DFT results

When BaCa5Ag6 in Cmmm is calculated with DFT (r2SCAN), the interband part of Im ε(ω) at a photon energy of 0.5 eV is 59, the interband part of Im ε(ω) at a photon energy of 0.75 eV is 16, the interband part of Im ε(ω) at a photon energy of 1 eV is 6.5, the interband part of Im ε(ω) at a photon energy of 1.25 eV is 5.3, the interband part of Im ε(ω) at a photon energy of 1.5 eV is 6.5 and the interband part of Im ε(ω) at a photon energy of 2 eV is 9.5.
When SrPt3P in P4mm is calculated with DFT (r2SCAN), the interband part of Im ε(ω) at a photon energy of 0.5 eV is 39, the interband part of Im ε(ω) at a photon energy of 0.75 eV is 27, the interband part of Im ε(ω) at a photon energy of 1 eV is 19, the interband part of Im ε(ω) at a photon energy of 1.25 eV is 25, the interband part of Im ε(ω) at a photon energy of 1.5 eV is 33 and the interband part of Im ε(ω) at a photon energy of 2 eV is 18.
We ran DFT (r2SCAN) on MgHf5N6 in C2/m and found that its interband part of Im ε(ω) at a photon energy of 0.5 eV is 2.9, its interband part of Im ε(ω) at a photon energy of 0.75 eV is 22, its interband part of Im ε(ω) at a photon energy of 1 eV is 36, its interband part of Im ε(ω) at a photon energy of 1.25 eV is 33, its interband part of Im ε(ω) at a photon energy of 1.5 eV is 13 and its interband part of Im ε(ω) at a photon energy of 2 eV is 3.7.
We ran DFT (r2SCAN) on Ca2NiAs2 in C2/m and found that its interband part of Im ε(ω) at a photon energy of 3 eV is 7.0 and its interband part of Im ε(ω) at a photon energy of 5 eV is 7.0.
We ran DFT (r2SCAN) on Zr5Ni4Al in P4/m and found that its interband part of Im ε(ω) at a photon energy of 0.5 eV is 66, its interband part of Im ε(ω) at a photon energy of 0.75 eV is 61, its interband part of Im ε(ω) at a photon energy of 1 eV is 54, its interband part of Im ε(ω) at a photon energy of 1.25 eV is 40, its interband part of Im ε(ω) at a photon energy of 1.5 eV is 32 and its interband part of Im ε(ω) at a photon energy of 2 eV is 22.
We ran DFT (r2SCAN) on Ag2Au3 in P4/m and found that its interband part of Im ε(ω) at a photon energy of 3 eV is 7.6 and its interband part of Im ε(ω) at a photon energy of 5 eV is 4.4.
When SrAu9Sn2 in R-3m is calculated with DFT (r2SCAN), the interband part of Im ε(ω) at a photon energy of 0.5 eV is 120, the interband part of Im ε(ω) at a photon energy of 0.75 eV is 66, the interband part of Im ε(ω) at a photon energy of 1 eV is 42, the interband part of Im ε(ω) at a photon energy of 1.25 eV is 30, the interband part of Im ε(ω) at a photon energy of 1.5 eV is 26 and the interband part of Im ε(ω) at a photon energy of 2 eV is 14.
When Zr4Au2In5 in P2/m is calculated with DFT (r2SCAN), the interband part of Im ε(ω) at a photon energy of 3 eV is 16 and the interband part of Im ε(ω) at a photon energy of 5 eV is 11.
We ran DFT (r2SCAN) on Ti3Ta3Sb2 in R32 and found that its interband part of Im ε(ω) at a photon energy of 0.5 eV is 75, its interband part of Im ε(ω) at a photon energy of 0.75 eV is 36, its interband part of Im ε(ω) at a photon energy of 1 eV is 24, its interband part of Im ε(ω) at a photon energy of 1.25 eV is 28, its interband part of Im ε(ω) at a photon energy of 1.5 eV is 31 and its interband part of Im ε(ω) at a photon energy of 2 eV is 24.
When Zr12TiZn3 in P4/mmm is calculated with DFT (r2SCAN), the interband part of Im ε(ω) at a photon energy of 0.5 eV is 96, the interband part of Im ε(ω) at a photon energy of 0.75 eV is 72, the interband part of Im ε(ω) at a photon energy of 1 eV is 58, the interband part of Im ε(ω) at a photon energy of 1.25 eV is 45, the interband part of Im ε(ω) at a photon energy of 1.5 eV is 35 and the interband part of Im ε(ω) at a photon energy of 2 eV is 22.
When BaCu2Ga3 in Cmcm is calculated with DFT (r2SCAN), the interband part of Im ε(ω) at a photon energy of 3 eV is 17 and the interband part of Im ε(ω) at a photon energy of 5 eV is 6.5.
When Sc2MgAg2 in P4/mbm is calculated with DFT (r2SCAN), the interband part of Im ε(ω) at a photon energy of 0.5 eV is 61, the interband part of Im ε(ω) at a photon energy of 0.75 eV is 45, the interband part of Im ε(ω) at a photon energy of 1 eV is 38, the interband part of Im ε(ω) at a photon energy of 1.25 eV is 21, the interband part of Im ε(ω) at a photon energy of 1.5 eV is 17 and the interband part of Im ε(ω) at a photon energy of 2 eV is 14.
When Mg2AgGa2Al2 in C2/m is calculated with DFT (r2SCAN), the interband part of Im ε(ω) at a photon energy of 3 eV is 13 and the interband part of Im ε(ω) at a photon energy of 5 eV is 2.7.
We ran DFT (r2SCAN) on ScRu5Al4 in P4/mmm and found that its interband part of Im ε(ω) at a photon energy of 0.5 eV is 58, its interband part of Im ε(ω) at a photon energy of 0.75 eV is 27, its interband part of Im ε(ω) at a photon energy of 1 eV is 14, its interband part of Im ε(ω) at a photon energy of 1.25 eV is 7.2, its interband part of Im ε(ω) at a photon energy of 1.5 eV is 5.5 and its interband part of Im ε(ω) at a photon energy of 2 eV is 4.5.
When Ca2Cu3ZnGe4 in P-4m2 is calculated with DFT (r2SCAN), the interband part of Im ε(ω) at a photon energy of 0.5 eV is 71, the interband part of Im ε(ω) at a photon energy of 0.75 eV is 31, the interband part of Im ε(ω) at a photon energy of 1 eV is 20, the interband part of Im ε(ω) at a photon energy of 1.25 eV is 19, the interband part of Im ε(ω) at a photon energy of 1.5 eV is 16 and the interband part of Im ε(ω) at a photon energy of 2 eV is 7.1.
We ran DFT (r2SCAN) on Pd8AgZn2 in C2/m and found that its interband part of Im ε(ω) at a photon energy of 0.5 eV is 88, its interband part of Im ε(ω) at a photon energy of 0.75 eV is 65, its interband part of Im ε(ω) at a photon energy of 1 eV is 51, its interband part of Im ε(ω) at a photon energy of 1.25 eV is 34, its interband part of Im ε(ω) at a photon energy of 1.5 eV is 27 and its interband part of Im ε(ω) at a photon energy of 2 eV is 18.
When Er2Al3Si2 in C2/m is calculated with DFT (r2SCAN), the interband part of Im ε(ω) at a photon energy of 3 eV is 21 and the interband part of Im ε(ω) at a photon energy of 5 eV is 8.9.
When YV6Sn6 in P6/mmm is calculated with DFT (r2SCAN), the interband part of Im ε(ω) at a photon energy of 3 eV is 13 and the interband part of Im ε(ω) at a photon energy of 5 eV is 15.
We ran DFT (r2SCAN) on KInGe in P4/nmm and found that its interband part of Im ε(ω) at a photon energy of 3 eV is 14 and its interband part of Im ε(ω) at a photon energy of 5 eV is 4.1.
We ran DFT (r2SCAN) on UCoAl4 in P-62m and found that its interband part of Im ε(ω) at a photon energy of 3 eV is 18 and its interband part of Im ε(ω) at a photon energy of 5 eV is 9.4.
When FeCoAl2 in Pmma is calculated with DFT (r2SCAN), the interband part of Im ε(ω) at a photon energy of 0.5 eV is 44, the interband part of Im ε(ω) at a photon energy of 0.75 eV is 27, the interband part of Im ε(ω) at a photon energy of 1 eV is 24, the interband part of Im ε(ω) at a photon energy of 1.25 eV is 26, the interband part of Im ε(ω) at a photon energy of 1.5 eV is 19 and the interband part of Im ε(ω) at a photon energy of 2 eV is 18.
When Sc2HfZr6 in C2/m is calculated with DFT (r2SCAN), the interband part of Im ε(ω) at a photon energy of 0.5 eV is 86, the interband part of Im ε(ω) at a photon energy of 0.75 eV is 59, the interband part of Im ε(ω) at a photon energy of 1 eV is 44, the interband part of Im ε(ω) at a photon energy of 1.25 eV is 33, the interband part of Im ε(ω) at a photon energy of 1.5 eV is 25 and the interband part of Im ε(ω) at a photon energy of 2 eV is 24.
We ran DFT (r2SCAN) on La3Ru4P4 in Immm and found that its interband part of Im ε(ω) at a photon energy of 0.5 eV is 46, its interband part of Im ε(ω) at a photon energy of 0.75 eV is 37, its interband part of Im ε(ω) at a photon energy of 1 eV is 29, its interband part of Im ε(ω) at a photon energy of 1.25 eV is 22, its interband part of Im ε(ω) at a photon energy of 1.5 eV is 22 and its interband part of Im ε(ω) at a photon energy of 2 eV is 18.
We ran DFT (r2SCAN) on ZrTa2Ir9 in P4/mmm and found that its interband part of Im ε(ω) at a photon energy of 0.5 eV is 25, its interband part of Im ε(ω) at a photon energy of 0.75 eV is 22, its interband part of Im ε(ω) at a photon energy of 1 eV is 25, its interband part of Im ε(ω) at a photon energy of 1.25 eV is 41, its interband part of Im ε(ω) at a photon energy of 1.5 eV is 25 and its interband part of Im ε(ω) at a photon energy of 2 eV is 21.
We ran DFT (r2SCAN) on MgAg2Bi in P4/mmm and found that its interband part of Im ε(ω) at a photon energy of 3 eV is 14 and its interband part of Im ε(ω) at a photon energy of 5 eV is 3.0.
When Nb6InAl in Pm-3 is calculated with DFT (r2SCAN), the interband part of Im ε(ω) at a photon energy of 0.5 eV is 111, the interband part of Im ε(ω) at a photon energy of 0.75 eV is 52, the interband part of Im ε(ω) at a photon energy of 1 eV is 34, the interband part of Im ε(ω) at a photon energy of 1.25 eV is 35, the interband part of Im ε(ω) at a photon energy of 1.5 eV is 27 and the interband part of Im ε(ω) at a photon energy of 2 eV is 25.
We ran r2SCAN+rVV10 on Ag2Te2Se3 in P-1 and found that its interband part of Im ε(ω) at a photon energy of 0.5 eV is 34, its interband part of Im ε(ω) at a photon energy of 0.75 eV is 31, its interband part of Im ε(ω) at a photon energy of 1 eV is 35, its interband part of Im ε(ω) at a photon energy of 1.25 eV is 33, its interband part of Im ε(ω) at a photon energy of 1.5 eV is 35 and its interband part of Im ε(ω) at a photon energy of 2 eV is 25.
We ran DFT (r2SCAN) on Pt3Bi2Se2 in I213 and found that its interband part of Im ε(ω) at a photon energy of 0.5 eV is 48, its interband part of Im ε(ω) at a photon energy of 0.75 eV is 36, its interband part of Im ε(ω) at a photon energy of 1 eV is 38, its interband part of Im ε(ω) at a photon energy of 1.25 eV is 25, its interband part of Im ε(ω) at a photon energy of 1.5 eV is 23 and its interband part of Im ε(ω) at a photon energy of 2 eV is 18.
We ran r2SCAN+rVV10 on Pd3PtSe8 in R-3m and found that its interband part of Im ε(ω) at a photon energy of 3 eV is 13 and its interband part of Im ε(ω) at a photon energy of 5 eV is 4.7.
We ran DFT (r2SCAN) on ScPd4Al3 in R-3m and found that its interband part of Im ε(ω) at a photon energy of 3 eV is 8.5 and its interband part of Im ε(ω) at a photon energy of 5 eV is 7.2.
When Mg2GaSn2 in Cmc21 is calculated with DFT (r2SCAN), the interband part of Im ε(ω) at a photon energy of 0.5 eV is 154, the interband part of Im ε(ω) at a photon energy of 0.75 eV is 126, the interband part of Im ε(ω) at a photon energy of 1 eV is 92, the interband part of Im ε(ω) at a photon energy of 1.25 eV is 71, the interband part of Im ε(ω) at a photon energy of 1.5 eV is 57 and the interband part of Im ε(ω) at a photon energy of 2 eV is 30.
We ran DFT (r2SCAN) on HfAu2Zn8 in Immm and found that its interband part of Im ε(ω) at a photon energy of 3 eV is 16 and its interband part of Im ε(ω) at a photon energy of 5 eV is 5.0.